Simulation summary

According to r2SCAN with semicore states, an O atom (bonded to 3 In and 1 Ga at 1.90 to 2.52 Å) in a-In-Ga-O (cation ratio In:Ga = 2:1) (pristine, quenched model 2) (remark: such values missed their lab check; a learned potential made the glass) has a ¹⁷O quadrupolar coupling constant C_Q of -2.61 MHz.
According to r2SCAN+rVV10, the reaction RuCp2 → C10H9Ru* + H* (by C-H scission; RuCp2 = bis(cyclopentadienyl)ruthenium) at a full inhibitor layer of ethanol (bound by EtOH → C2H5O* + ½ H2; 5.7 per nm²) on bare Ru(0001) surface (A = 1.57 nm² per cell) (remark: an unconfirmed saddle; the inhibitors move aside, over an unknown barrier) has a Bader charge of the reacting Ru atom at the transition state of 0.09 e, a Bader charge of the reacting C atom at the transition state of -0.28 e and a Bader charge of the reacting H atom at the transition state of -0.02 e.
At the transition-state theory on r2SCAN+rVV10 with RPBE's prefactor level, an adsorbed Ir monomer on Co(0001) stretched biaxially by 1.5% (remark: not checked against measurements; only a scale, as the barrier is under 3 kT) shows an adatom hop rate per path along the easy diffusion direction at 25 °C of 1.6e+11 s⁻¹, an adatom hop rate per path along the easy diffusion direction at 100 °C of 2.6e+11 s⁻¹, an adatom hop rate per path along the easy diffusion direction at 250 °C of 4.6e+11 s⁻¹ and an adatom hop rate per path along the easy diffusion direction at 400 °C of 6.3e+11 s⁻¹.
According to optB88-vdW//r2SCAN+rVV10, the reaction [C4H10O3P]H* + Hf(NMe2)4 → [C4H10O3P]Hf(NMe2)3* + HNMe2 (Hf(NMe2)4 = tetrakis(dimethylamido)hafnium) at a full inhibitor layer of butylphosphonic acid (bound by BuPO3H2 + OH* → PC4H10O3* + H2O; 3.4 per nm²), less one molecule per cell, on a-TiO2 slab with 4.1 surface OH per nm² (A = 1.46 nm² per cell) (remark: not checked against measurements; one patch of a glass that a learned potential made; the reference layer relaxed to a lower form) has a final-state energy with products adsorbed, relative to reactants at infinite separation of -2.62 eV and a ΔE_rxn (separated reactants → separated products) of -1.91 eV.
At the r2SCAN+rVV10 level, atomic Cl adsorbed on α-cristobalite SiO2(101) with 4.9 single silanols per nm² (coverage 0.61 per nm²) (remark: this method missed its lab check) shows an adsorption energy, negative when adsorption is favourable of -0.48 eV and an adsorption energy using one-half the total energy of free Cl2 as the zero of 0.83 eV.
According to optB88-vdW on rev-vdW-DF2 geometries, an ordered monolayer of the phosphonic acid C12H11O3P (R-PO(OH)2 → RPO3H* + ½ H2, R = biphenyl-4-yl) on pristine Mo(110) (3.58 molecules/nm², 1 per cell) (remark: not checked against measurements) has an average reaction energy per adsorbate (uncoated surface and gas as reference, negative = favourable) of -3.71 eV.
According to ωB97M-V//PBE0-D3(BJ), the gas-phase reaction Ag(MeCp) → Ag + MeCp (remark: not checked against measurements) has a bond dissociation energy at 298 K (as an enthalpy) of 138.9 kJ/mol, a ΔG (298 K, 1 bar) of 103 kJ/mol, a ΔG (500 K, 1 bar) of 77 kJ/mol and a ΔG (700 K, 1 bar) of 51 kJ/mol.
At the B3LYP-D4/C-PCM level, the second transition state in the aqueous cleavage of the Si-O bond of Si(OSiH3)2(SiH3)-OSiH3 (a cluster model of silicon's native oxide) by HF (3 further explicit waters, etchant at 1 mol/L, associative path; at this point: Si-O breaks and H transfer) shows an internuclear distance of the scissile Si–O bond to the leaving group of 1.887 Å and an imaginary frequency magnitude of 339 cm-1.
At the ωB97X-D3(BJ) level, the gas-phase abstraction Ru(PhEt)(chd) + CH3 → Ru(cyclo[CH2CHCHCHCHCH])(PhEt) + CH4 (PhEt: ethylbenzene, chd: 1,3-cyclohexadiene) shows a net atomic charge of Ru in the first product by Hirshfeld partitioning of 0.29 e, a new C–H bond length in the second product of 1.10 Å, a C–H Mayer bond order in the second product (new bond) of 1.00 and a partial atomic charge of carbon in the second product (Hirshfeld method) of -0.17 e.
According to PBEsol on r2SCAN+rVV10 geometries, a shorted capacitor of polar (Pca21) Hf0.5Zr0.5O2 (111) between Ru(0001) electrodes (6 cation planes thick, ordered alloy, hcp Ru strained to fit the film, abrupt single-domain model, polarization counted from cubic fluorite, with 1/4 O added for each outermost cation at its top interface, polarized away from the top interface) (remark: not checked against measurements) has a top-interface n-type SBH change from its stoichiometric value of 0.09 eV.
According to r2SCAN+rVV10, adsorbed Fe(CO)5 on bare Cu(111) (associative (non-dissociative) adsorption at 1.14 nm⁻²) (remark: at best metastable, as a reacted form is lower in r2SCAN+rVV10) has a surface preparation energy (distortion to the adsorption geometry) of 0.00 eV, a ΔE_def of the adsorbate of 0.15 eV, an interaction energy between the deformed adsorbate and the deformed surface of -0.69 eV and a nonlocal vdW term of the adsorption energy of -0.50 eV.
According to HSE06 on r2SCAN geometries, an O atom (bonded to 3 In and 1 Zn; 2.77 Å from the defect) at an O vacancy holding two H (charge 0; as two H on metals; the missing O was bonded to 2 In and 1 Zn; nearest metals Zn at 1.9 Å, In at 2.0 Å, In at 2.1 Å, In at 3.1 Å and In at 3.4 Å) in a-In-Zn-O (cation ratio In:Zn = 1:1) (remark: such values missed their lab check; a learned potential made the glass; includes a lasting rearrangement of the glass) has a ¹⁷O quadrupolar coupling constant C_Q of -2.36 MHz.